monoclinic VWO5 in C2/c, No. 15 by HSE → DOS within ~0.4 eV of E_F 0.319 states/eV per atom
tetragonal URh2Si2 in I4/mmm, No. 139, +3.6% (110) biaxial strain by PBEsol+SOC → DOS within ~0.4 eV of E_F 1.384 states/eV per atom, largest on-site spin moment 1.478 Bohr magnetons, magnitude of the largest atomic orbital magnetic moment 2.124 Bohr magnetons; vs experimental value: unstrained URh2Si2 (ThCr2Si2 type, I4/mmm): ordered moment 2 μB (for U)
Cu3Au-type PtNi3, FM spin arrangement by GW (G0W0@PBEsol) → DOS within ~0.4 eV of E_F 1.479 states/eV per atom, spin polarization near the Fermi level -62.56 %
rhombohedral MgY2Ni9 in R3m, No. 160, -1.5% (10-10) biaxial strain by HSE → DOS within ~0.4 eV of E_F 0.339 states/eV per atom, spin polarization near the Fermi level -18.92 %, largest on-site spin moment 0.796 Bohr magnetons
rhombohedral SrCa3MgIn3 in R-3m, No. 166, R-3m ordering, 50% unlike pairs by HSE03 → DOS within ~0.4 eV of E_F 0.451 states/eV per atom
orthorhombic InRuO3 in Pnma, No. 62 by r²SCAN → DOS within ~0.4 eV of E_F 0.333 states/eV per atom, spin polarization near the Fermi level -77.78 %, largest on-site spin moment 0.798 Bohr magnetons
tetragonal Mg2GdCu in I4/mmm, No. 139 by PBEsol+SOC → DOS within ~0.4 eV of E_F 0.979 states/eV per atom, largest on-site spin moment 6.865 Bohr magnetons, magnitude of the largest atomic orbital magnetic moment 0.080 Bohr magnetons
SnTiSe4 in P-42c by LDA → DOS within ~0.4 eV of E_F 0.260 states/eV per atom